Computed values

We ran HSE06 on Mg substituting for Ga in cubic ordered Ga$_{0.875}$Al$_{0.125}$As (space group F$\bar{4}$3m) (an ordered alloy, on the 24g site with 4 As neighbours at a mean 2.46 Å, with the pure elements as reservoirs) (remark: not checked against measurements) and found that its defect formation enthalpy with the Fermi energy at midgap is 0.13 eV, its equilibrium charge state for a mid-gap Fermi level is -1 e and its formation energy in the -1 charge state with the Fermi level at the valence band maximum is 0.88 eV.